CaBe$_{2}$PAs (I4mm, No. 107) by DFT-HSE06 → ρ 3.310 g/cm3, average nearest-neighbor distance 2.412 Å, unit-cell edge length a 3.648 Å, lattice constant c 12.37 Å, mean distance between the calcium site and the 20 closest atoms 3.416 Å
TaPdSi (Pnma, No. 62) by DFT-PBEsol → ρ 11.84 g/cm3, average nearest-neighbor distance 2.484 Å, unit-cell edge length a 6.398 Å, lattice constant b 3.730 Å, lattice constant c 7.418 Å, mean distance between the tantalum site and the 15 closest atoms 2.952 Å
HfZrSn2Se4Te4 (C2/m) by r²SCAN+D3(BJ) → ρ 6.505 g/cm3, average nearest-neighbor distance 2.802 Å, unit-cell edge length a 26.75 Å, lattice constant b 3.896 Å, lattice constant c 6.751 Å, ∠(a, c) of the conventional cell 104.6 °
TiRuCu4 (F-43m) by DFT-r2SCAN → ρ 8.949 g/cm3, average nearest-neighbor distance 2.499 Å, unit-cell edge length a 6.688 Å, mean distance between the ruthenium site and the 16 closest atoms 2.804 Å
Rb6Te2SeS (P3) by DFT-r2SCAN → ρ 3.503 g/cm3, average nearest-neighbor distance 3.236 Å, unit-cell edge length a 9.162 Å, lattice constant c 5.732 Å, mean first-shell distance at the Rb site 3.942 Å
Mg$_{2}$Sc$_{6}$C (Fm$\bar{3}$m, No. 225) by DFT-r2SCAN → ρ 2.776 g/cm3, average nearest-neighbor distance 2.482 Å, unit-cell edge length a 9.247 Å, mean distance between the carbon site and the 6 closest atoms 2.257 Å
ScCuPtSn (F$\bar{4}$3m, No. 216) by DFT-r2SCAN → ρ 10.33 g/cm3, average nearest-neighbor distance 2.804 Å, unit-cell edge length a 6.476 Å, mean distance between the copper site and the 12 closest atoms 2.949 Å
AsSeCl (R3m, No. 160) by rev-vdW-DF2 → ρ 4.306 g/cm3, average nearest-neighbor distance 2.648 Å, unit-cell edge length a 3.720 Å, lattice constant c 18.27 Å, mean distance between the arsenic site and the 6 closest atoms 2.668 Å
MoMn$_{2}$Al (Fm$\bar{3}$m, No. 225), -1.5% biaxial strain in the (001) plane by DFT-r2SCAN (remark: doubtful) → ρ 6.747 g/cm3, average nearest-neighbor distance 2.651 Å, shortest Mn–neighbor distance in the first coordination shell 2.651 Å, longest center-to-vertex distance in the Mn coordination polyhedron 2.651 Å, strain along the (001) plane normal 2.016 %
AgMgZn$_{4}$ (P$\bar{6}$, No. 174) by DFT-r2SCAN → ρ 7.035 g/cm3, average nearest-neighbor distance 2.726 Å, unit-cell edge length a 4.934 Å, lattice constant c 4.407 Å, average distance between Zn and its 12 nearest neighbours 2.796 Å, average distance between Mg and its 12 nearest neighbours 2.841 Å
KNaTeBr$_{2}$Cl$_{4}$ (C2, No. 5) by DFT-r2SCAN → ρ 2.751 g/cm3, average nearest-neighbor distance 2.684 Å, unit-cell edge length a 7.147 Å, lattice constant b 12.12 Å, lattice constant c 6.852 Å, ∠(a, c) of the conventional cell 92.46 °
Sr2IrGe (R3m) by DFT-r2SCAN → ρ 5.553 g/cm3, average nearest-neighbor distance 2.852 Å, unit-cell edge length a 4.276 Å, lattice constant c 24.93 Å, mean distance between the iridium site and the 3 closest atoms 2.469 Å
chalcopyrite BeGeP$_{2}$ by DFT-r2SCAN → ρ 3.412 g/cm3, average nearest-neighbor distance 2.212 Å, unit-cell edge length a 5.185 Å, lattice constant c 10.40 Å, mean distance between the phosphorus site and the 4 closest atoms 2.250 Å
Zr$_{3}$Pt$_{3}$GeSi$_{2}$ (Imm2, No. 44) by DFT-HSE06 → ρ 9.596 g/cm3, average nearest-neighbor distance 2.622 Å, unit-cell edge length a 4.319 Å, lattice constant b 12.96 Å, lattice constant c 6.109 Å, average distance between Zr and its 4 nearest neighbours 2.645 Å
AgAuZnSiTe$_{4}$ (I$\bar{4}$, No. 82) by DFT-r2SCAN → ρ 6.360 g/cm3, average nearest-neighbor distance 2.622 Å, unit-cell edge length a 6.106 Å, lattice constant c 12.73 Å, average distance between Au and its 4 nearest neighbours 2.723 Å, average distance between Ag and its 4 nearest neighbours 2.754 Å
Co4P4SeS3 (R3) by DFT-r2SCAN → ρ 5.479 g/cm3, average nearest-neighbor distance 2.199 Å, unit-cell edge length a 7.724 Å, lattice constant c 9.412 Å, average distance between Se and its 4 nearest neighbours 2.311 Å, average distance between S and its 4 nearest neighbours 2.260 Å
CsNa2BN2 (I4/mmm) by DFT-HSE06 → ρ 3.598 g/cm3, average nearest-neighbor distance 2.042 Å, unit-cell edge length a 4.495 Å, lattice constant c 9.944 Å, mean distance between the cesium site and the 20 closest atoms 3.357 Å
TaNiGa (F$\bar{4}$3m, No. 216), -1% biaxial strain in the (001) plane by DFT-HSE06 → ρ 11.26 g/cm3, average nearest-neighbor distance 2.457 Å, shortest Ga–neighbor distance in the first coordination shell 2.457 Å, longest center-to-vertex distance in the Ga coordination polyhedron 2.457 Å, strain along the (001) plane normal 0.813 %
SnSi3 (Pmm2) by DFT-r2SCAN → ρ 3.605 g/cm3, average nearest-neighbor distance 2.414 Å, unit-cell edge length a 4.014 Å, lattice constant b 6.634 Å, lattice constant c 7.021 Å, average distance between Sn and its 4 nearest neighbours 2.615 Å
HfNiC (P$\bar{6}$2m, No. 189) by DFT-r2SCAN → ρ 12.41 g/cm3, average nearest-neighbor distance 2.282 Å, unit-cell edge length a 5.928 Å, lattice constant c 3.287 Å, mean distance between the hafnium site and the 11 closest atoms 2.548 Å
GaNbO4 (F-43m) by DFT-HSE06 → ρ 2.530 g/cm3, average nearest-neighbor distance 1.819 Å, unit-cell edge length a 8.411 Å, mean distance between the gallium site and the 4 closest atoms 1.819 Å
Cd$_{6}$Te$_{4}$SSe (Cm, No. 8) by DFT-HSE06 → ρ 5.535 g/cm3, average nearest-neighbor distance 2.680 Å, unit-cell edge length a 7.797 Å, lattice constant b 13.53 Å, lattice constant c 7.369 Å, ∠(a, c) of the conventional cell 90.00 °
Cr3Al (Fm-3m) by DFT-r2SCAN (remark: doubtful) → ρ 5.618 g/cm3, average nearest-neighbor distance 2.599 Å, unit-cell edge length a 6.003 Å, mean distance between the chromium site and the 8 closest atoms 2.599 Å
Mn$_{3}$FeNi$_{2}$Ge$_{2}$ (Fmmm, No. 69) by DFT-r2SCAN → ρ 8.144 g/cm3, average nearest-neighbor distance 2.572 Å, unit-cell edge length a 7.200 Å, lattice constant b 7.347 Å, lattice constant c 7.452 Å, average distance between Mn and its 12 nearest neighbours 2.593 Å
Ag$_{2}$TeI$_{6}$ (R$\bar{3}$, No. 148) by r²SCAN+D3(BJ) → ρ 5.707 g/cm3, average nearest-neighbor distance 2.978 Å, unit-cell edge length a 7.404 Å, lattice constant c 20.32 Å, mean distance between the iodine site and the 3 closest atoms 3.018 Å
PtAg (Pmmn, No. 59) by DFT-PBEsol → ρ 15.95 g/cm3, average nearest-neighbor distance 2.744 Å, unit-cell edge length a 2.790 Å, lattice constant b 4.695 Å, lattice constant c 4.816 Å, mean distance between the platinum site and the 12 closest atoms 2.836 Å
Pb$_{3}$In$_{2}$O$_{5}$Se (P4/mmm, No. 123) by DFT-HSE06 → ρ 8.853 g/cm3, average nearest-neighbor distance 2.369 Å, unit-cell edge length a 4.158 Å, lattice constant c 10.96 Å, mean first-shell distance at the Pb site 2.864 Å
TaMoPt$_{2}$ (Cmmm, No. 65) by DFT-r2SCAN → ρ 17.71 g/cm3, average nearest-neighbor distance 2.758 Å, unit-cell edge length a 5.516 Å, lattice constant b 8.195 Å, lattice constant c 2.767 Å, mean distance between the platinum site and the 12 closest atoms 2.808 Å
ZrCu$_{2}$Ga (P4/mmm, No. 123) by DFT-r2SCAN → ρ 7.751 g/cm3, average nearest-neighbor distance 2.775 Å, unit-cell edge length a 4.011 Å, lattice constant c 3.835 Å, mean distance between the copper site and the 12 closest atoms 2.795 Å
CuIn2 (P4/nmm) by DFT-r2SCAN → ρ 7.917 g/cm3, average nearest-neighbor distance 2.839 Å, unit-cell edge length a 3.198 Å, lattice constant c 12.03 Å, mean distance between the copper site and the 9 closest atoms 2.678 Å
LuRhH$_{6}$ (R$\bar{3}$m, No. 166) by DFT-PBEsol → ρ 7.777 g/cm3, average nearest-neighbor distance 1.727 Å, unit-cell edge length a 4.307 Å, lattice constant c 11.32 Å, mean distance between the lutetium site and the 12 closest atoms 2.366 Å
La2SbTe (P4/mmm) by DFT-r2SCAN → ρ 6.307 g/cm3, average nearest-neighbor distance 3.256 Å, unit-cell edge length a 4.616 Å, lattice constant c 6.513 Å, mean distance between the antimony site and the 6 closest atoms 3.262 Å